Relaxed structures from a DFT study of the step SiMe3Cl → SiMe3* + Cl* on bare monoclinic HfO2(-111)

They can include metastable forms, forms that only their symmetry keeps from distorting, and reference structures, such as a clean host or a free molecule. Many lattices were held, and may come from another functional. Learned potentials proposed many of the starting structures, and made any amorphous part.

A slab (3 C, 1 Cl, 9 H, 36 Hf, 72 O and 1 Si atoms), relaxed in r2SCAN+rVV10 with the first 36 atoms held:
122
Lattice="11.8704 0 0 -4.9449 11.0328 0 0 0 22" pbc="T T F"
O 7.925 3.174 4.75
O 2.319 6.852 4.75
O -3.286 10.529 4.75
O 10.59 0.415 5.198
O 4.985 4.093 5.198
O -0.62 7.771 5.198
O 4.385 0.5 5.303
O -1.22 4.177 5.303
O 5.045 7.855 5.303
O 8.164 0.628 5.699
Hf 9.442 2.306 5.654
O 2.559 4.306 5.699
Hf 3.837 5.984 5.654
O -3.046 7.983 5.699
Hf -1.768 9.662 5.654
O 1.771 1.988 5.886
Hf 3.791 2.556 5.91
O 8.036 5.665 5.886
Hf -1.815 6.234 5.91
O 2.431 9.343 5.886
Hf 4.451 9.911 5.91
Hf 6.25 0.095 6.195
Hf 0.579 0.316 6.175
Hf 0.645 3.773 6.195
Hf 6.844 3.994 6.175
Hf 6.91 7.45 6.195
Hf 1.239 7.671 6.175
O 5.826 2.099 6.693
O 0.221 5.776 6.693
O 6.486 9.454 6.693
O -0.571 2.208 6.904
O 5.695 5.886 6.904
O 0.089 9.564 6.904
O 8.513 3.061 7.242
O 2.908 6.738 7.242
O -2.697 10.416 7.242
O 3.74 2.895 7.878
O -1.875 6.581 7.889
O 4.397 10.236 7.881
O 6.635 0.173 8.247
O 1.024 3.863 8.249
O 7.306 7.535 8.256
O 0.222 0.255 8.482
O 6.498 3.946 8.484
O 0.894 7.629 8.476
Hf 5.486 2.027 8.777
Hf -0.148 5.724 8.815
Hf 6.159 9.367 8.78
O -1.397 4.104 8.943
O 4.876 7.785 8.939
O 4.216 0.433 8.955
Hf -0.284 2.248 9.011
Hf 5.994 5.93 9.022
Hf 0.362 9.598 9.026
Hf 2.94 7.197 9.225
Hf -2.682 10.894 9.234
O 9.638 1.667 9.308
Hf 8.537 3.536 9.25
O 4.045 5.353 9.32
O -1.571 9.046 9.328
Hf 8.381 0.087 9.477
Hf 2.76 3.761 9.48
Hf -2.793 7.414 9.557
O 1.757 1.847 9.765
O 8.027 5.518 9.822
O 2.418 9.185 9.803
O 7.211 1.905 10.021
O 1.631 5.607 10.012
O -3.982 9.267 10.045
O 4.511 2.889 10.384
O -1.091 6.571 10.418
O 5.169 10.23 10.387
O -0.272 2.709 11.013
O 6.008 6.418 11.028
O 0.404 10.062 11.063
O 8.801 3.524 11.345
O -2.389 10.969 11.341
O 3.227 7.272 11.356
O 2.419 3.687 11.565
O 3.077 11.022 11.569
O -3.149 7.368 11.676
Hf 2.134 9.072 11.968
Hf 1.38 1.813 12.072
Hf 7.592 1.988 12.076
Hf 7.678 5.447 12.088
Hf 1.978 5.692 12.064
Hf -3.617 9.378 12.089
O 0.208 0.124 12.349
Hf 4.455 3.236 12.348
O 0.892 7.495 12.335
O 6.471 3.777 12.375
Hf 5.121 10.584 12.353
O 0.084 5.134 12.508
O 5.669 1.456 12.579
Hf -1.213 3.476 12.603
Hf -1.142 6.889 12.603
Hf 5.086 7.142 12.628
O 6.345 8.842 12.621
Hf -0.642 10.867 12.555
O 9.479 1.579 12.944
O 3.862 5.286 12.943
O 3.251 1.691 13.046
O 9.5 5.252 13.026
O -1.751 9.117 12.971
O 3.902 9.044 13.069
O 0.318 2.609 13.509
O 6.584 6.26 13.522
O 1.059 9.979 13.569
H 8.203 0.738 14.94
H 6.706 1.693 15.05
Cl -0.799 6.972 15.015
Si 1.253 10.287 15.201
H 3.98 0.425 15.275
C 7.224 0.803 15.426
H 3.13 8.787 15.701
H -1.107 9.726 15.694
H 1.574 7.929 15.847
C -0.484 10.618 15.803
C 2.094 8.869 16.046
H 7.417 0.976 16.49
H -0.487 10.911 16.858
H 2.114 9.022 17.129

A slab (3 C, 1 Cl, 9 H, 36 Hf, 72 O and 1 Si atoms), relaxed in rev-vdW-DF2 with the first 36 atoms held:
122
Lattice="11.8704 0 0 -4.9449 11.0328 0 0 0 22" pbc="T T F"
O 7.925 3.174 4.75
O 2.319 6.852 4.75
O -3.286 10.529 4.75
O 10.59 0.415 5.198
O 4.985 4.093 5.198
O -0.62 7.771 5.198
O 4.385 0.5 5.303
O -1.22 4.177 5.303
O 5.045 7.855 5.303
O 8.164 0.628 5.699
Hf 9.442 2.306 5.654
O 2.559 4.306 5.699
Hf 3.837 5.984 5.654
O -3.046 7.983 5.699
Hf -1.768 9.662 5.654
O 1.771 1.988 5.886
Hf 3.791 2.556 5.91
O 8.036 5.665 5.886
Hf -1.815 6.234 5.91
O 2.431 9.343 5.886
Hf 4.451 9.911 5.91
Hf 6.25 0.095 6.195
Hf 0.579 0.316 6.175
Hf 0.645 3.773 6.195
Hf 6.844 3.994 6.175
Hf 6.91 7.45 6.195
Hf 1.239 7.671 6.175
O 5.826 2.099 6.693
O 0.221 5.776 6.693
O 6.486 9.454 6.693
O -0.571 2.208 6.904
O 5.695 5.886 6.904
O 0.089 9.564 6.904
O 8.513 3.061 7.242
O 2.908 6.738 7.242
O -2.697 10.416 7.242
O 3.736 2.897 7.891
O -1.88 6.582 7.903
O 4.393 10.235 7.895
O 6.638 0.176 8.258
O 1.028 3.867 8.261
O 7.31 7.539 8.268
O 0.22 0.251 8.5
O 6.496 3.944 8.501
O 0.892 7.627 8.491
Hf 5.484 2.026 8.791
Hf -0.151 5.723 8.831
Hf 6.158 9.365 8.795
O 4.211 0.431 8.97
Hf -0.281 2.251 9.031
O -1.403 4.101 8.957
Hf 5.996 5.935 9.043
O 4.87 7.783 8.956
Hf 0.365 9.602 9.045
Hf 2.931 7.191 9.244
O 9.638 1.663 9.329
Hf 8.529 3.53 9.269
O 4.045 5.35 9.342
O -1.57 9.043 9.348
Hf -2.689 10.886 9.254
Hf 8.38 0.081 9.506
Hf 2.759 3.756 9.509
Hf -2.791 7.407 9.589
O 1.754 1.845 9.792
O 8.021 5.517 9.85
O 2.411 9.184 9.832
O 1.624 5.6 10.049
O 7.205 1.897 10.055
O -3.987 9.257 10.082
O 4.512 2.879 10.421
O 5.17 10.219 10.424
O -1.088 6.56 10.453
O -0.277 2.71 11.05
O 6.001 6.423 11.067
O 0.396 10.063 11.1
O 8.803 3.525 11.375
O 3.223 7.272 11.389
O -2.387 10.967 11.374
O 2.418 3.681 11.606
O 3.074 11.016 11.61
O -3.147 7.36 11.723
Hf 2.127 9.069 12.017
Hf 1.378 1.808 12.117
Hf 7.59 1.986 12.117
Hf 7.675 5.445 12.133
Hf 1.974 5.69 12.11
Hf -3.619 9.374 12.135
O 0.201 0.121 12.39
Hf 4.449 3.23 12.397
O 6.466 3.776 12.417
O 0.882 7.492 12.398
Hf 5.114 10.577 12.401
O 5.67 1.454 12.644
O 0.08 5.128 12.573
Hf -0.644 10.862 12.61
Hf -1.219 3.465 12.657
Hf -1.151 6.884 12.675
Hf 5.079 7.135 12.684
O 6.344 8.838 12.689
O 9.468 1.575 13.009
O 3.852 5.283 13.007
O -1.76 9.115 13.04
O 3.246 1.683 13.111
O 9.49 5.239 13.096
O 3.893 9.035 13.133
O 0.316 2.596 13.568
O 6.582 6.248 13.582
O 1.056 9.978 13.635
H 8.216 0.739 15.073
Cl -0.821 6.961 15.088
H 6.701 1.691 15.171
Si 1.252 10.268 15.29
H 3.964 0.406 15.385
C 7.221 0.792 15.546
H 3.14 8.742 15.749
H -1.121 9.691 15.798
H 1.569 7.884 15.908
C -0.493 10.589 15.907
C 2.102 8.826 16.11
H 7.392 0.949 16.626
H -0.482 10.875 16.973
H 2.135 8.973 17.203

A slab (3 C, 1 Cl, 9 H, 36 Hf, 72 O and 1 Si atoms), relaxed in PBEsol with the first 36 atoms held:
122
Lattice="11.8704 0 0 -4.9449 11.0328 0 0 0 22" pbc="T T F"
O 7.925 3.174 4.75
O 2.319 6.852 4.75
O -3.286 10.529 4.75
O 10.59 0.415 5.198
O 4.985 4.093 5.198
O -0.62 7.771 5.198
O 4.385 0.5 5.303
O -1.22 4.177 5.303
O 5.045 7.855 5.303
O 8.164 0.628 5.699
Hf 9.442 2.306 5.654
O 2.559 4.306 5.699
Hf 3.837 5.984 5.654
O -3.046 7.983 5.699
Hf -1.768 9.662 5.654
O 1.771 1.988 5.886
Hf 3.791 2.556 5.91
O 8.036 5.665 5.886
Hf -1.815 6.234 5.91
O 2.431 9.343 5.886
Hf 4.451 9.911 5.91
Hf 6.25 0.095 6.195
Hf 0.579 0.316 6.175
Hf 0.645 3.773 6.195
Hf 6.844 3.994 6.175
Hf 6.91 7.45 6.195
Hf 1.239 7.671 6.175
O 5.826 2.099 6.693
O 0.221 5.776 6.693
O 6.486 9.454 6.693
O -0.571 2.208 6.904
O 5.695 5.886 6.904
O 0.089 9.564 6.904
O 8.513 3.061 7.242
O 2.908 6.738 7.242
O -2.697 10.416 7.242
O 3.738 2.892 7.878
O -1.877 6.578 7.889
O 4.395 10.232 7.882
O 6.633 0.174 8.247
O 1.022 3.865 8.248
O 7.304 7.536 8.254
O 0.223 0.252 8.48
O 6.499 3.944 8.481
O 0.896 7.628 8.473
Hf 5.484 2.022 8.772
Hf -0.151 5.72 8.81
Hf 6.157 9.362 8.775
O -1.401 4.101 8.942
O 4.872 7.782 8.939
O 4.213 0.43 8.955
Hf -0.28 2.25 9.009
Hf 5.996 5.932 9.02
Hf 0.364 9.601 9.027
Hf 2.934 7.195 9.226
Hf -2.687 10.89 9.235
O 9.64 1.667 9.31
Hf 8.532 3.532 9.251
O 4.046 5.353 9.321
O -1.569 9.046 9.33
Hf 8.382 0.088 9.482
Hf 2.761 3.762 9.484
Hf -2.789 7.414 9.564
O 1.753 1.847 9.767
O 8.023 5.517 9.823
O 2.411 9.185 9.807
O 7.212 1.901 10.022
O 1.631 5.603 10.014
O -3.98 9.262 10.045
O 4.509 2.888 10.38
O -1.09 6.567 10.416
O 5.168 10.228 10.384
O -0.271 2.716 11.012
O 6.012 6.427 11.026
O 0.401 10.067 11.067
O 8.799 3.525 11.349
O -2.394 10.97 11.345
O 3.222 7.272 11.357
O 2.418 3.684 11.567
O 3.077 11.019 11.57
O -3.147 7.365 11.679
Hf 2.13 9.069 11.973
Hf 1.378 1.807 12.068
Hf 7.593 1.987 12.076
Hf 7.677 5.443 12.085
Hf 1.98 5.692 12.063
Hf -3.615 9.378 12.088
O 0.203 0.12 12.346
Hf 4.454 3.232 12.343
O 0.89 7.489 12.347
Hf 5.118 10.579 12.349
O 6.469 3.775 12.37
O 0.086 5.132 12.528
O 5.67 1.462 12.595
Hf -1.211 3.471 12.603
Hf -1.145 6.884 12.611
Hf 5.088 7.14 12.625
O 6.346 8.842 12.635
Hf -0.642 10.865 12.563
O 9.474 1.575 12.948
O 3.863 5.283 12.938
O 3.251 1.689 13.044
O 9.501 5.249 13.026
O -1.755 9.118 12.974
O 3.904 9.039 13.066
O 0.312 2.596 13.509
O 6.579 6.25 13.52
O 1.057 9.98 13.572
H 8.186 0.757 14.958
Cl -0.83 6.982 15.015
H 6.667 1.702 15.104
Si 1.232 10.289 15.222
H 3.935 0.423 15.263
C 7.204 0.806 15.463
H 3.06 8.698 15.669
H -1.133 9.699 15.672
C -0.521 10.61 15.795
H 1.45 7.931 15.918
C 2.042 8.849 16.069
H 7.409 0.962 16.537
H -0.541 10.898 16.861
H 2.128 9.034 17.153
